First-principles data

RPBE run on grain boundary diffusion of O along the Σ5 (210)[001] symmetric tilt grain boundary in fcc Cu (remark: the same calculation in r2SCAN missed its lab check) finished: Q ∥ [001] (incl. any defect formation) = 0.29 eV, Q ∥ [12̄0] (incl. any defect formation) = 0.61 eV, activation energy in the easiest direction minus the bulk value = -0.17 eV, activation enthalpy of s·δ·Dgb relative to volume diffusion, lowest-energy direction = -1.16 eV
RPBE run on C interface diffusion at the Cu(111) ∥ α-quartz SiO₂(0001) CSL interface (O-terminated), commensurate 4:1 interface supercell, rotated 0°, SiO₂ strained 2.8%/2.8% (remark: the same calculation in r2SCAN missed its lab check; an idealized interface) finished: Q ∥ [1̄01] (incl. any defect formation) = 0.90 eV, Q ∥ [12̄1] (incl. any defect formation) = 0.90 eV, activation energy in the easiest direction minus the bulk value = -0.16 eV, activation enthalpy of s·δ·Dgb relative to volume diffusion, lowest-energy direction = -0.91 eV
RPBE run on Al atom migration along the coincidence-matched Ir(111)/TiN(111) heterointerface with Ti-terminated TiN, commensurate 16:13 interface supercell, rotated 13.9°, TiN strained 0.8%/0.8% (remark: the same calculation in r2SCAN missed its lab check; an idealized interface; metastable, as the host can rebuild around the defect) finished: Q ∥ [1̄01] (incl. any defect formation) = 3.56 eV, Q ∥ [12̄1] (incl. any defect formation) = 3.56 eV, activation energy in the easiest direction minus the bulk value = -0.29 eV, activation enthalpy of s·δ·Dgb relative to volume diffusion, lowest-energy direction = -0.34 eV
DFT (PBEsol) run on F diffusion in bulk hcp Ru (remark: the same calculation in r2SCAN missed its lab check) finished: diffusion activation energy Q, including any defect formation = 1.92 eV
r2SCAN meta-GGA run on Si atom migration along the coincidence-matched Rh(111)/TiN(111) heterointerface with N-terminated TiN, commensurate 16:13 interface supercell, rotated 13.9°, TiN strained -0.4%/-0.4% (remark: this method missed its lab check; an idealized interface) finished: Q ∥ [1̄01] (incl. any defect formation) = 1.76 eV, Q ∥ [12̄1] (incl. any defect formation) = 1.76 eV, activation energy in the easiest direction minus the bulk value = -1.09 eV, activation enthalpy of s·δ·Dgb relative to volume diffusion, lowest-energy direction = -1.35 eV
RPBE run on F diffusion along the Σ13 (510)[001] symmetric tilt grain boundary in bcc W (remark: the same calculation in r2SCAN missed its lab check) finished: Q ∥ [001] (incl. any defect formation) = 0.68 eV, Q ∥ [15̄0] (incl. any defect formation) = 3.40 eV, activation energy in the easiest direction minus the bulk value = -0.46 eV, activation enthalpy of s·δ·Dgb relative to volume diffusion, lowest-energy direction = -3.82 eV
r2SCAN meta-GGA run on lattice diffusion of Al in Mo (remark: this method missed its lab check) finished: diffusion activation energy Q, including any defect formation = 4.45 eV
DFT (PBEsol) run on lattice diffusion of H in Ir (remark: the same calculation in r2SCAN missed its lab check) finished: diffusion activation energy Q, including any defect formation = 0.43 eV